Computed values

crystal & case & theory & remark & result \\
\hline
Si vacancy with added H near the interface of SiO2 on Si(001) (model 3) & located in Si, interface 1 at a distance of 3.4 Å & HSE06 & one site in one model; shallow levels aren't counted; includes a wider rearrangement of the stack & preferred charge state for a Fermi level at the Si valence-band edge 1 e; most stable charge state for a Fermi level at the Si conduction-band edge -1 e \\
a-Al2O3 with an OH site density of 7.2 sites/nm² & H2 adsorbed on a full inhibitor layer of pyrrole (bound by pyrrole + OH* → C4H4N* + H2O; 2.7 per nm²), surface cell area 1.11 nm² & ωB97M-V//r²SCAN+rVV10 & r2SCAN+rVV10 missed its lab check on layers' densities and losses; one patch of a glass that a learned potential made; the slab has a lower form & molecular E_ads, negative for exothermic adsorption -0.15 eV \\